{"compound": "Ti₂Ir₃Rh₃", "space_group": "P6̄m2, No. 187", "system": "neutral Ir on the Rh site (Ir_Rh), 24-atom cell, from the pure elements", "method": "PET-OMAD-S (machine-learned potential)", "ΔE_f [eV]": -0.09}
{"compound": "Rh₂In₅", "space_group": "C2/m, No. 12", "system": "neutral In vacancy (V_In) (12-fold site), 28-atom cell, Rh-rich", "method": "HSE", "remark": "doubtful: it includes the strain energy of another functional's geometry", "ΔE_f [eV]": 0.22}
{"compound": "NbW₄MoC₆", "space_group": "P6̄m2, No. 187", "system": "neutral Mo on the W site (Mo_W) (site 1 of 2), 48-atom cell, from the pure elements", "method": "GGA-PBEsol", "ΔE_f [eV]": 0.04}
{"compound": "ScTiCu₄Al₂", "space_group": "P4/mmm, No. 123", "system": "neutral Cu vacancy (V_Cu), 32-atom cell, from the pure elements", "method": "GGA-PBEsol", "ΔE_f [eV]": 0.93}
{"compound": "Sc₆Sb₂P", "space_group": "P6̄2m, No. 189", "system": "neutral Sc self-interstitial (Scᵢ), 27-atom cell, from the pure elements", "method": "HSE", "remark": "doubtful: it includes the strain energy of another functional's geometry", "ΔE_f [eV]": 3.73}
{"compound": "Pt₅PdZn₂", "space_group": "Pbam, No. 55", "system": "neutral Pt vacancy (V_Pt) (site 2 of 3), 32-atom cell, from the pure elements", "method": "DFT-LDA", "remark": "doubtful: it includes the strain energy of another functional's geometry", "ΔE_f [eV]": 2.23}
{"compound": "Li₂HfF₆", "space_group": "P3̄1m, No. 162", "system": "neutral N interstitial (Nᵢ), 27-atom cell, from the pure elements", "method": "SevenNet-0+D3(BJ) (machine-learned potential)", "ΔE_f [eV]": 6.23}
{"compound": "Si₂CGe", "space_group": "Pmc2₁, No. 26", "system": "neutral Si vacancy (V_Si) (site 2 of 4), 32-atom cell, from the pure elements", "method": "GGA-PBEsol", "ΔE_f [eV]": 1.62}
{"compound": "ordered Zr₀.₅Ti₀.₅TaN₂", "space_group": "Pmm2, No. 25", "system": "neutral N vacancy (V_N) (next to 3 Ta, 1 Ti and 2 Zr), 32-atom cell, from the pure elements", "method": "MACE-MPA-0 (machine-learned potential)", "ΔE_f [eV]": 2.27}
{"compound": "GeSi12C3", "space_group": "P1", "system": "neutral Si vacancy (site 4 of 12), 32-atom cell, from the pure elements", "method": "HSE", "remark": "doubtful: it includes the strain energy of another functional's geometry", "ΔE_f [eV]": 1.17}
{"compound": "Y₂Ni₂O₇", "space_group": "Fd3̄m, No. 227", "system": "neutral O vacancy (V_O) (next to 4 Y), 44-atom cell, from the pure elements", "method": "GGA-PBEsol", "remark": "doubtful", "ΔE_f [eV]": 4.70}
{"compound": "TaIr₇", "space_group": "Fm3̄m, No. 225", "system": "neutral Ta vacancy (V_Ta), 32-atom cell, Ir-rich", "method": "r²SCAN+SOC", "remark": "doubtful", "ΔE_f [eV]": 0.76}
{"compound": "FeCoSb₄", "space_group": "P2/m, No. 10", "system": "neutral Fe on the Co site (Fe_Co), 24-atom cell, from the pure elements", "method": "MACE-MPA-0 (machine-learned potential)", "ΔE_f [eV]": 0.41}
{"compound": "Pt₅SnSb", "space_group": "P4/mmm, No. 123", "system": "neutral Sb vacancy (V_Sb), 28-atom cell, from the pure elements", "method": "HSE", "remark": "doubtful: it includes the strain energy of another functional's geometry", "ΔE_f [eV]": 3.48}
{"compound": "Sr₂CaIn₂As₄", "space_group": "P1̄, No. 2", "system": "neutral O interstitial (Oᵢ), 36-atom cell, from the pure elements", "method": "DFT-LDA", "remark": "doubtful: it includes the strain energy of another functional's geometry", "ΔE_f [eV]": -2.74}
{"compound": "Y4Al4O11", "space_group": "Pm", "system": "neutral Al interstitial, 38-atom cell, from the pure elements", "method": "r²SCAN+D3(BJ)", "ΔE_f [eV]": 7.85}
{"compound": "ZrBr₂Cl", "space_group": "Amm2, No. 38", "system": "neutral Cl vacancy (V_Cl), 32-atom cell, from the pure elements", "method": "PET-OMat-S (machine-learned potential)", "remark": "doubtful: it includes the strain energy of another functional's geometry", "ΔE_f [eV]": 3.76}
{"compound": "W₂N", "space_group": "P6₃/mmc, No. 194", "system": "neutral W vacancy (V_W), 24-atom cell, W-rich", "method": "r²SCAN+SOC", "remark": "doubtful: it includes the strain energy of another functional's geometry", "ΔE_f [eV]": 2.13}
{"compound": "Zr₃B₄", "space_group": "Immm, No. 71", "system": "neutral Zr vacancy (V_Zr) (12-fold site), 35-atom cell, B-rich", "method": "HSE", "remark": "doubtful: it includes the strain energy of another functional's geometry", "ΔE_f [eV]": 4.91}
{"compound": "Y₂Ir₃NiAl₄", "space_group": "P4̄m2, No. 115", "system": "neutral Ni self-interstitial (Niᵢ), 30-atom cell, from the pure elements", "method": "HSE", "remark": "doubtful: it includes the strain energy of another functional's geometry", "ΔE_f [eV]": 0.92}
{"compound": "W₂Ir₉Pt", "space_group": "P4/mmm, No. 123", "system": "neutral Pt vacancy (V_Pt), 48-atom cell, from the pure elements", "method": "HSE", "remark": "doubtful: it includes the strain energy of another functional's geometry", "ΔE_f [eV]": 1.87}
{"compound": "ordered Zr₀.₆Ti₀.₄N", "space_group": "I4/mmm, No. 139", "system": "neutral Zr on the Ti site (Zr_Ti), 50-atom cell, from the pure elements", "method": "PET-OMat-S (machine-learned potential)", "ΔE_f [eV]": -0.29}
{"compound": "NbW2Mo5", "space_group": "I4/mmm", "system": "neutral Nb-on-W antisite, 32-atom cell, from the pure elements", "method": "r²SCAN+D3(BJ)", "ΔE_f [eV]": -0.33}
{"compound": "Ni₅Sn", "space_group": "R32, No. 155", "system": "neutral Ni vacancy (V_Ni) (next to 10 Ni and 2 Sn), 24-atom cell, Ni-rich", "method": "MACE-MPA-0 (machine-learned potential)", "ΔE_f [eV]": 1.07}